SrLaGe4 (P6/mmm), (11-20) surface, 6.6 Å film by LDA => electron work function 3.8 eV
InAl3O6 (R3) by SevenNet-l3i5 (machine-learned potential) => single-crystal elastic constant C44 94.50 GPa, ν_VRH 0.277, aggregate compressional wave velocity V_P 8.292 km/s, aggregate shear-wave velocity V_S 4.605 km/s, Debye temperature (elastic) 715.1 K
IrPdSi2 (Pmn21), (100) facet, 7.0 Å slab by PBEsol => surface energy per unit area 2.1 J m-2
Mo2N (R-3m), (11-20) facet, 4.3 Å slab by PBEsol => electron work function 4.1 eV [measured: Mo2N (phase not stated): work function 5.33 eV]
Sb2Te3 (R-3m), neutral Sb vacancy (VSb), 35-atom simulation cell, Sb-rich chemical potentials by PBE+D3(BJ) (remark: doubtful) => ΔE_f 1.3 eV
VCo2Sn (Fm-3m), (110) surface, 4.2 Å film by PET-OMat-S (machine-learned potential) => surface energy per unit area 1.3 J m-2
WMoO6 (Pm) by LAK => calculated E_g (direct) 2.754 eV
FePdSn4 (I422) by r2SCAN => net spin moment 0.3 μ_B/atom